First-principles data

Calculations on monoclinic WOBr₃ (tungsten(V) oxytribromide) (C2/m) (uniaxially strained by -1% along [100]) with r²SCAN yield a density of states within about 0.2 eV of the Fermi energy of 0.874 states/eV per atom.

Calculations on tetragonal TaNiGa (I4mm) with PBEsol yield a density of states within about 0.2 eV of the Fermi energy of 0.514 states/eV per atom, an average electron speed at the Fermi level of 4.735 10⁵ m/s, a G_Hill of 78.57 GPa, a VRH Young's modulus of 207.9 GPa, an elastic tensor component C11 of 279.8 GPa and an elastic tensor component C12 of 146.5 GPa.

With HSE06, we obtain for tetragonal ZrAg₂In (P4mm) a formation energy per atom of -0.11 eV per atom.

Calculations on Mg2CdHg4Te7 (R3m) with mTASK yield a calculated bandgap of 0.52 eV.